First-principles data

- clean GaN(10-10), surface Ga atom (bonded to 3 N, and to Cl of the adsorbate; 0.1 Å below the adsorbate-free surface's top heavy atom) beside intact adsorbed SiMe3Cl, adsorbate coverage of 1.01 per nm²: HSE06 ΔSCF on r²SCAN+rVV10 geometries (remark: its lab check passed, but had no case like this; its calibration, in a metal, may not carry over; at best metastable, as a reacted form is lower) core-level Ga 2p3/2 binding energy (from the vacuum level of the adsorbate-free surface, calibrated to one measured line) 1122.15 eV
- gaseous AlH2(nPr), name: dihydrido(propyl)aluminium: G0W0@ωB97X-D3(BJ)//ωB97X-D3(BJ) (remark: not checked against measurements) binding energy of occupied level 2 (counted from the highest, with levels of like energy grouped) 11.1 eV, binding energy of occupied level 3 (counted from the highest, with levels of like energy grouped) 12.3 eV, binding energy of occupied level 4 (counted from the highest, with levels of like energy grouped) 12.3 eV, binding energy of occupied level 5 (counted from the highest, with levels of like energy grouped) 13.1 eV, binding energy of occupied level 6 (counted from the highest, with levels of like energy grouped) 13.9 eV, binding energy of occupied level 7 (counted from the highest, with levels of like energy grouped) 14.1 eV
- bare Pd(111) slab, C atom (bonded to H, 2 C and Hf; one of 5 alike) of intact adsorbed HfCp(NMe2)3, adsorbate coverage of 0.95 per nm²: r²SCAN ΔSCF on r²SCAN+rVV10 geometries (remark: its lab check passed, but had no case like this; the hole is probably overscreened in this small cell; a charge-transfer final state, so the main line may lie higher) core-level C 1s binding energy (from the Fermi level, calibrated to one measured line) 285.12 eV
- SiH3SiHSiH3–H bond-breaking step Si3H8* → SiH3SiHSiH3* + H* on Si-terminated t-WSi2(112) with 4.8 CH3 nm⁻² preadsorbed, 1.24 nm² surface supercell: r²SCAN+rVV10//rev-vdW-DF2 (remark: not checked against measurements; the layer rearranges into a higher form than its reference, and a lower one may exist) reaction energy (each species adsorbed separately) 0.10 eV
- amorphous Al2O3 on bixbyite In2O3(001), O atom (bonded to 2 Al at 1.70 to 1.72 Å with an angle of 132°; 2.9 Å from the defect's centre; 4.7 Å into the amorphous Al2O3 from the interface) at an O vacancy (charge +2; 1.9 Å into the amorphous Al2O3 from the interface) in a stack: PBEsol ΔSCF on HSE06 geometries (remark: atoms' shifts narrowly missed their lab check; one small model of the interface; includes a wider rearrangement of the stack; includes this model's interface dipole) core-level O 1s binding-energy shift (relative to the mean line inside the bixbyite In2O3 without the defect) -0.10 eV, initial-state part of the O 1s shift (relative to the mean line inside the bixbyite In2O3 without the defect) -1.50 eV, final-state (screening) part of the O 1s shift (relative to the mean line inside the bixbyite In2O3 without the defect) 1.40 eV
- reaction Ni(acac)2* → Ni(CH3C(O)CHC(CH2)O)(acac)* + H* on Ni/Si-terminated NiSi(010) (axes b < a < c), acac: acetylacetonate: harmonic transition-state theory on r²SCAN+rVV10//rev-vdW-DF2 (remark: the same calculation in rev-vdW-DF2 missed its lab check on barriers; the barrier may be far too high, as the path may not begin at the reactant's lowest pose) log10 of the forward rate constant in s⁻¹ (200 °C) 3.1, log10 of the forward rate constant in s⁻¹ (300 °C) 4.9, log10 of the forward rate constant in s⁻¹ (400 °C) 6.2, log10 of the backward rate constant in s⁻¹ (300 °C, per site at unit coverages) -2.3, log10 of the reaction probability per collision from the gas (300 °C) 0.0
- W(NH2)3F3 + NH3 → W(NH2)4F2 + HF (gas-phase protonolysis): ωB97X-D3(BJ) activation entropy at 298 K and 1 bar (from separated reactants, singlet path) -154.4 J/(mol K), zero-point contribution to the activation enthalpy (from separated reactants, singlet path) 0.0 kJ/mol
- VSi2 [P6222], free-standing 0.41 nm thick (10-11) film, 9 atomic layers, both faces Si-terminated and cut 0.60 Å above the next Si layer: RPBE on rescaled r²SCAN geometries (remark: this method missed its lab check on elements' work functions) work function 4.80 eV
- A-type La2O3, oxygen interstitial, net spin moment: 0 μB for charge 0, 1 μB for charge -1, metastable defect configuration for charge -1: DD-r²SCAN (remark: one charge is never the lowest (negative U)) mass-weighted displacement ΔQ between the charge states (0/-1) 2.74 amu^½ Å, largest displacement of an atom between the charge states (0/-1) 0.10 Å
- a-InGaZnO (In:Ga:Zn = 2:1:3), O atom (neighbours Ga at 1.81 Å (which has 4 O), Zn at 2.01 Å (4 O), Zn at 2.09 Å (4 O), Zn at 2.13 Å (5 O)), defect-free, melt-quenched sample 5: LAK ΔSCF on r²SCAN geometries (remark: not checked against measurements; a learned potential made the glass) core-level O 1s binding-energy shift (relative to its element's mean in the defect-free film) 0.16 eV
- single Al atom adsorbed on the Ru(0001) surface at a biaxial tensile strain of 3%: RPBE (remark: the same calculation in r2SCAN+rVV10 missed its lab check on metal adatoms) adsorption energy from the free atom (negative if bound) -3.951 eV
- wurtzite AlN, germanium–sulfur complex (Ge_Al–S_N), ground-state structure at each charge state q: DD-r²SCAN (remark: not checked against measurements) relaxation volume (charge -1, Fermi level at the valence band top) 21.9 Å³, relaxation volume (charge -1, Fermi level at the conduction band bottom) 14.9 Å³, slope of the formation energy with tensile biaxial strain in the (001) plane (charge -1, Fermi level at the valence band top) -455 meV/%, slope of the formation energy with tensile strain under uniaxial stress along [100] (charge -1, Fermi level at the valence band top, minimum over orientations) -177 meV/%, slope of the formation energy with tensile strain under uniaxial stress along [100] (charge -1, Fermi level at the valence band top, maximum over orientations) -132 meV/%